{"formula": "α-cristobalite SiO2(101) surface with 4.9 single silanol groups per nm²", "case": "band of the bend of OH bonded to Hf and Si (one mode per cell) at the reacting site after the step Hf-O-H* + ZnEt2 → Hf-O-ZnEt* + C2H6 (earlier: HfCl4 binds at O-H and loses Cl as HCl, then H2O replaces the grafted group's Cl with OH, releasing HCl (three times)), computational cell 1.6 nm² in area", "xc": "DFT (PBEsol)", "remark": "such values missed their lab check in r2SCAN+rVV10; another conformer than in r2SCAN+rVV10; the product may have lower forms", "harmonic vibrational frequency [1/cm]": 936}